First-principles data

When ScPt9Sn2 (space group P4/mmm) is calculated with r2SCAN, the distance between nearest platinum atoms is 2.81 Å, the nearest-neighbour Sc–Pt distance is 2.81 Å and the nearest-neighbour Pt–Sn distance is 2.83 Å.
We ran r2SCAN on Mg2RhCu3 (space group No. 166) and found that its distance between nearest copper atoms is 2.41 Å, its nearest-neighbour Rh–Cu distance is 2.56 Å and its nearest-neighbour Mg–Rh distance is 2.83 Å.
When Yb4Ni2C5 (space group No. 25) is calculated with r2SCAN, the distance between nearest carbon atoms is 1.36 Å, the nearest-neighbour Ni–C distance is 1.92 Å and the nearest-neighbour Yb–C distance is 2.36 Å.
When KCd(CO3)2 (space group C2/c) is calculated with r2SCAN, the nearest-neighbour C–O distance is 1.27 Å, the nearest-neighbour Cd–O distance is 2.25 Å and the nearest-neighbour K–O distance is 2.67 Å.
We ran r2SCAN on YPt2Al3 (space group P6/mmm) and found that its nearest-neighbour Pt–Al distance is 2.56 Å and its nearest-neighbour Y–Pt distance is 2.99 Å.
When Nb12IrIn3 (space group No. 47) is calculated with r2SCAN, the distance between nearest niobium atoms is 2.45 Å, the nearest-neighbour Nb–Ir distance is 2.86 Å and the nearest-neighbour Nb–In distance is 2.91 Å.
When BaCaMg2Ge2 (space group No. 164) is calculated with r2SCAN, the nearest-neighbour Mg–Ge distance is 2.74 Å, the nearest-neighbour Ca–Mg distance is 3.09 Å and the nearest-neighbour Ba–Ge distance is 3.60 Å.
We ran r2SCAN on Cu5AgZn6 (space group No. 65) and found that its nearest-neighbour Cu–Zn distance is 2.53 Å and its nearest-neighbour Ag–Zn distance is 2.65 Å.
When La8ZnSi2 (space group No. 12) is calculated with r2SCAN, the nearest-neighbour La–Zn distance is 3.11 Å and the nearest-neighbour La–Si distance is 3.18 Å.
We ran r2SCAN on Y5Pd4Ge6 (space group No. 71) and found that its distance between nearest germanium atoms is 2.51 Å, its nearest-neighbour Pd–Ge distance is 2.54 Å and its nearest-neighbour Y–Ge distance is 2.87 Å.
When Zr6MnTe2 (space group No. 189) is calculated with r2SCAN, the nearest-neighbour Zr–Mn distance is 2.64 Å and the nearest-neighbour Zr–Te distance is 3.00 Å.
When Ca3HfNb3N8 (space group No. 166) is calculated with r2SCAN, the nearest-neighbour Nb–N distance is 2.13 Å, the nearest-neighbour Hf–N distance is 2.17 Å and the nearest-neighbour Ca–N distance is 2.42 Å.
We ran r²SCAN+rVV10 on NbPd2Te3 (space group No. 11) and found that its nearest-neighbour Pd–Te distance is 2.64 Å and its nearest-neighbour Nb–Te distance is 2.73 Å.
We ran r2SCAN on Na2CdOsO6 (space group No. 14) and found that its nearest-neighbour Os–O distance is 1.84 Å, its nearest-neighbour Cd–O distance is 2.25 Å and its nearest-neighbour Na–O distance is 2.32 Å.
We ran r2SCAN on Ba6Pt2N (space group No. 14) and found that its nearest-neighbour Ba–N distance is 2.68 Å and its nearest-neighbour Ba–Pt distance is 3.14 Å.
We ran r2SCAN on Mg6CdIn (space group No. 187) and found that its nearest-neighbour Mg–Cd distance is 3.11 Å and its nearest-neighbour Mg–In distance is 3.13 Å.
We ran r²SCAN+rVV10 on Ba2SrAs2 (space group P21/c) and found that its nearest-neighbour Sr–As distance is 2.97 Å and its nearest-neighbour Ba–As distance is 3.24 Å.
When MgPt3Zn2 (space group No. 123) is calculated with r2SCAN, the nearest-neighbour Pt–Zn distance is 2.65 Å and the nearest-neighbour Mg–Pt distance is 2.76 Å.
We ran r2SCAN on Y5Si2B8 (space group No. 127) and found that its distance between nearest boron atoms is 1.76 Å, its distance between nearest silicon atoms is 2.35 Å and its nearest-neighbour Y–B distance is 2.64 Å.
We ran r²SCAN+rVV10 on Gd(SH)2Br (space group No. 11) and found that its nearest-neighbour H–S distance is 1.35 Å, its nearest-neighbour H–Br distance is 2.77 Å and its nearest-neighbour Gd–S distance is 2.83 Å.
When CoNi2 (space group No. 11) is calculated with r2SCAN, the distance between nearest cobalt atoms is 2.45 Å, the nearest-neighbour Co–Ni distance is 2.45 Å and the distance between nearest nickel atoms is 2.45 Å.
When Ir2MnGa (space group No. 123) is calculated with r2SCAN, the nearest-neighbour Ir–Ga distance is 2.60 Å and the nearest-neighbour Ir–Mn distance is 2.65 Å.
When Hf2Pt2Cu2InAl (space group No. 115) is calculated with r2SCAN, the nearest-neighbour Hf–Cu distance is 2.71 Å, the nearest-neighbour Hf–Pt distance is 2.71 Å, the nearest-neighbour Pt–Al distance is 2.71 Å and the nearest-neighbour Cu–In distance is 2.83 Å.
We ran r2SCAN on TiNb2Ge6 (space group No. 21) and found that its distance between nearest germanium atoms is 2.65 Å, its nearest-neighbour Ti–Ge distance is 2.66 Å and its nearest-neighbour Nb–Ge distance is 2.69 Å.
When Ba2Mg3Al (space group No. 166) is calculated with r2SCAN, the distance between nearest magnesium atoms is 3.22 Å, the nearest-neighbour Mg–Al distance is 3.23 Å and the nearest-neighbour Ba–Mg distance is 3.75 Å.
We ran r2SCAN on LaGa2 (space group No. 191) and found that its distance between nearest gallium atoms is 2.48 Å and its nearest-neighbour La–Ga distance is 3.35 Å.
When MgZr3Ti2 (space group No. 123) is calculated with r2SCAN, the nearest-neighbour Zr–Ti distance is 2.99 Å, the distance between nearest magnesium atoms is 3.05 Å and the distance between nearest zirconium atoms is 3.05 Å.
We ran r2SCAN on Au5GaSb (space group No. 123) and found that its distance between nearest gold atoms is 2.89 Å, its nearest-neighbour Au–Ga distance is 2.89 Å and its nearest-neighbour Au–Sb distance is 2.89 Å.
When NaLi2US4 (space group I-4m2) is calculated with r2SCAN, the nearest-neighbour U–S distance is 2.50 Å, the nearest-neighbour Li–S distance is 2.63 Å and the nearest-neighbour Na–S distance is 2.72 Å.
When FrMgI3 (space group No. 194) is calculated with r²SCAN+rVV10, the nearest-neighbour Mg–I distance is 2.92 Å and the nearest-neighbour Fr–I distance is 4.11 Å.
When C13H10BrClN2PdS (space group P-1) is calculated with r²SCAN+rVV10, the nearest-neighbour N–Pd distance is 1.98 Å and the nearest-neighbour Pd–Br distance is 2.43 Å.
When Nb2Pd3Se8 (space group No. 55) is calculated with r2SCAN, the nearest-neighbour Pd–Se distance is 2.44 Å and the nearest-neighbour Nb–Se distance is 2.56 Å.